According to hybrid DFT (HSE06), Hf3Nb3Ru4Ir2 [P4/mmm, #123] has a mean atomic volume of 16 Å³ per atom.
At the DFT (PBEsol) level, ZnSnSe [P3m1, #156] shows an electronic density of states near the Fermi level (within about 0.2 eV) of 0.342 states/eV per atom, a Fermi-surface average of vF of 8.514 10⁵ m/s, a Hill shear modulus of 25.89 GPa, an isotropic Young's modulus in the Voigt–Reuss–Hill (VRH) scheme of 67.59 GPa, an elastic constant C11 of 92.15 GPa and an elastic constant C12 of 29.93 GPa.
At the HSE12s level, AuAg2Sb4 [C2/m] shows a calculated bandgap energy of 0.0 eV.
According to rVV10, CaCdC2O6 [R-3] has a direction-averaged hole mass mh (harmonic mean) of 2.034 mₑ.